Calculated properties

Within r2SCAN+D3(BJ)-ATM, the neutral P self-interstitial (P_i) in H4O4P2Zn (space group Pmma) (supercell of 44 atoms) is found to have a net spin moment of the cell of 1 μB and a largest spin moment on one atom of 0.129 μB. Within DFT-r2SCAN, a substitutional P impurity at the S site (P_S) in AsLaS (space group Pnma) (1-in-8 replacement) is found to have a net spin moment of the cell of 1 μB and a largest spin moment on one atom of 0.474 μB. Sn substituting for Sb (site 1 of 3) in In5GaP3Sb3 (space group P3m1) (1 in 9) was studied in DFT-HSE06 (remark: doubtful), where its net spin moment of the cell equals 0.492 μB and its largest spin moment on one atom equals 0.116 μB. Within DFT-PBEsol, a substitutional N impurity at the O site (N_O) (next to 2 Te) in rubidium tellurate (space group I4/mmm) (1-in-20 replacement) is found to have a net spin moment of the cell of 1 μB and a largest spin moment on one atom of 0.611 μB.